r2SCAN shifted to the HSE06 gap run on La3CuGeS7 (space group P63, hexagonal) finished: no(589 nm) = 2.71, n (E ∥ c, λ = 589 nm) = 2.62
r2SCAN+rVV10 shifted to the HSE06 gap run on AgSbS (space group Pnma, orthorhombic) finished: refractive index along the a axis at 589 nm = 3.28, refractive index along the b axis at 589 nm = 3.40, n (E ∥ c, λ = 589 nm) = 3.63
r2SCAN shifted to the HSE06 gap + spin-orbit coupling run on SrCa2PbSe4 (space group P2/m, monoclinic) finished: refractive index at 589 nm in a direction 9° from the a axis = 2.78, refractive index along the b axis at 589 nm = 2.84, refractive index at 589 nm nearly normal to the ab plane = 2.85
r2SCAN+rVV10 shifted to the HSE06 gap run on MgSb4Se7 (space group P-3m1, trigonal) finished: no(589 nm) = 5.62, n (E ∥ c, λ = 589 nm) = 4.57
r2SCAN+rVV10 shifted to the HSE06 gap run on K3Tm2ScSe6 (space group C2/m, monoclinic) finished: refractive index n for 589 nm light polarised normal to (001) = 2.33, refractive index along the b axis at 589 nm = 2.53, refractive index along the a axis at 589 nm = 2.53
r2SCAN+U+rVV10 shifted to the HSE06 gap run on KMgVBr6 (space group C2/c) finished: refractive index at 589 nm at 15° to the c axis = 1.85, refractive index along the b axis at 589 nm = 1.90, refractive index at 589 nm in a direction 16° from the a axis = 1.90
r2SCAN+U+rVV10 shifted to the HSE06 gap run on FrBiMnCl6 (space group P312) finished: no(589 nm) = 1.83, n (E ∥ c, λ = 589 nm) = 1.80
r2SCAN shifted to the HSE06 gap run on Bi3B7O12 (space group P-1, triclinic) finished: refractive index at 589 nm in a direction 32° from the a axis = 2.11, refractive index at 589 nm at 48° to the c axis = 2.70, refractive index at 589 nm for light polarized at 9° to b = 5.00
r2SCAN+U shifted to the HSE06 gap run on La3CoGa2O9 (space group P-3m1, trigonal) finished: no(589 nm) = 2.22, n (E ∥ c, λ = 589 nm) = 2.23
r2SCAN+rVV10 shifted to the HSE06 gap run on C9H7I2Mo (space group P-1, triclinic) finished: refractive index at 589 nm in a direction 35° from the a axis = 2.15, refractive index at 589 nm for light polarized at 47° to b = 2.17, refractive index at 589 nm at 50° to the c axis = 2.39
r2SCAN+rVV10 shifted to the HSE06 gap run on Na4HgP2 (space group R-3m, rhombohedral) finished: no(589 nm) = 2.38, n (E ∥ c, λ = 589 nm) = 3.66
r2SCAN shifted to the HSE06 gap run on SrAgP2O7 (space group P21/c, monoclinic) finished: n(589 nm) for E ⊥ bc = 1.74, n (E ∥ c, λ = 589 nm) = 2.02, refractive index along the b axis at 589 nm = 2.05